Computed values

Task: estimate the ωB97X-D3(BJ) result for the gas-phase adduct of AlCl3 with PH3 preceding protonolysis to Al(PH2)Cl2 and HCl (spin singlet).
Answer: Al-Cl distance (bond that the reaction breaks) 2.10 Å, Al-Cl Mayer bond order (bond that the reaction breaks) 1.16, H-P distance (bond that the reaction breaks) 1.41 Å, H-P Mayer bond order (bond that the reaction breaks) 0.95, Al-P distance (bond that the reaction forms) 2.45 Å and Al-P Mayer bond order (bond that the reaction forms) 0.59

Q: What does r²SCAN give for an In atom (bonded to 5 O; to 6 O without the defect; 2.26 Å from the defect) at an O vacancy (charge +2; the missing O was bonded to 3 In and 1 Zn; nearest metals Zn at 1.3 Å, In at 2.3 Å, In at 2.4 Å, In at 2.9 Å and Zn at 3.2 Å) in amorphous oxide of In and Zn in the atomic ratio 5:1 (remark: not checked against measurements; a learned potential made the glass; includes a lasting rearrangement of the glass; without the cell's charged background, about 0.2 eV higher per unit of positive charge; with the core hole its sign may differ)?
A: The initial-state In 1s binding-energy shift (relative to its element's mean in the defect-free film) is -0.42 eV and the initial-state In 1s binding-energy shift (relative to the same atom without the defect) is 0.10 eV.

Task: estimate the r2SCAN+rVV10 result for a 6-atom Co nanocluster on the (101) face of α-cristobalite SiO2 carrying 2.4 Me3SiO groups/nm² and 2.4 OH groups/nm² (most stable configuration found, no reaction with the surface) (remark: this method missed its lab check; may include a change of the surface itself; an atom lies within the surface; rests on an intact structure that is metastable against reacting with the surface).
Answer: binding energy per atom against free atoms (positive if bound) 2.62 eV, energy to split into adsorbed clusters of 4 and 2 atoms 2.91 eV and energy to split into adsorbed clusters of 3 and 3 atoms 3.53 eV

Task: estimate the r2SCAN + T-matrix and Boltzmann transport result for the point defect Pd_Si in 4H-silicon carbide (space group P63mc) (4H structure, h site of the Si sublattice, defect charge +2, 1 × 10^20 defects per cm³, scattering by free carriers omitted, mean over directions) (remark: this method missed its lab check on dopants that give free carriers; the defect's scattering is probably a little low).
Answer: reduction of the lattice thermal conductivity at 300 K 62 % and added thermal resistivity at 300 K 3.8 m K/kW

Q: What does RPBE on r2SCAN+rVV10 geometries give for a short-circuited NiAl(001)/Ga0.67Sc0.33N(0001)/NiAl(001) capacitor with a wurtzite film and Al-terminated electrodes (single-domain ordered alloy film of 8 cation planes, less abundant cation in zigzag chains, atomically sharp contacts to CsCl-type NiAl strained to the film) (remark: not checked against measurements)?
A: The out-of-plane electric field in the film (negative if it opposes the polarization) is 5.2 MV/cm.

Task: estimate the RPBE//rev-vdW-DF2 result for N2H4* dissociation to NH2NH* and H* on Ir(211) with 1.6 preadsorbed methylcyclopentadienyl groups per nm² (A = 1.82 nm²) (remark: the clean surface's cell may differ in width).
Answer: energy of the transition state less that on the clean surface, both relative to the gas 0.38 eV

Q: What does RPBE ΔSCF on r2SCAN+rVV10 geometries give for a surface W atom (bonded to 10 W, and to Cl of the adsorbate; level with the adsorbate-free surface's top heavy atom; one of 7 alike) beside reacted WCl6 (split into Cl4W (on W) and 2 × Cl (on W)) on W(110) (clean surface) (surface coverage 0.88 nm⁻²) (remark: its lab check passed, but had no case like this; other products may be lower)?
A: The core-level W 4f7/2 binding energy (from the Fermi level, calibrated to one measured line) is 31.25 eV and the core-level W 4f7/2 binding-energy shift (relative to the substrate's own line) is -0.14 eV.

Task: estimate the r2SCAN with HSE06 band edges result for interstitial N in PbZrO3 (space group Pbam) (in the growth that favours it most, with chemical potentials relative to the elements of -1.03 eV for N) (remark: a lower state may be missing; an unsure finite-size correction; not checked against measurements).
Answer: formation energy with Fermi level at valence band top (charge +5) -0.44 eV

Q: What does r²SCAN give for an O atom (bonded to 3 Ga at 1.79 to 2.08 Å) in amorphous Ga-Zn oxide (Ga:Zn = 2:1) (defect-free, quenched sample 4) (remark: such values missed their lab check; a learned potential made the glass)?
A: The quadrupole coupling C_Q of ¹⁷O is 4.65 MHz and the field-gradient asymmetry η is 0.66.

Task: estimate the HSE06 result for interstitial-type Ga defect near the boundary of non-crystalline Al2O3 on non-crystalline InGa3Zn2O8 (1.3 Å into the amorphous InGa3Zn2O8 from interface 1, bonded to 4 O at charge +3, bonded to 1 Ga + 3 O at charge +1) (remark: one site in one model; one charge is only metastable; includes a wider rearrangement of the stack; the defect moves or rebonds away from this site; not converged with the cell's size; an unsure charge correction; this method missed its lab check; includes rebonding).
Answer: vertical level above valence band of amorphous InGa3Zn2O8 (charge +2 to +3) 1.07 eV, relaxation energy after the vertical transition (charge +2 to +3) 3.49 eV and mass-weighted displacement ΔQ between the charge states (+3/+2) 17.1 amu^½ Å

Task: estimate the PBEsol result for the band of the Si-C stretch of CH2 bonded to C and Si (2 modes per cell) at the reacting site after the step N-H* + Si(nPr)Cl3 → N-Si(nPr)Cl2* + HCl on β-Si3N4(0001) with NH2 and NH coverages of 6.0 and 6.0 nm⁻² (simulation cell of 1.5 nm²) (remark: the product may have lower forms).
Answer: mean length of the stretching bonds 1.860 Å

Task: estimate the r2SCAN on HSE06 geometries result for Cl on O's site next to Y on Zr's site in monoclinic ZrO2 (space group P21/c) (charge +1, spin 1/2, on the O site with 3 Zr at a mean 2.09 Å, about C1 symmetry, nucleus: O with 4 Zr at 2.17 to 2.28 Å, 2.82 Å from the atom with the most spin) (remark: this charge is never the stable one; in a test radical the isotropic part was over 25% off the all-electron value).
Answer: isotropic ¹⁷O hyperfine coupling a -5.78 MHz and axial ¹⁷O hyperfine coupling b (A∥ = a + 2b) -4.83 MHz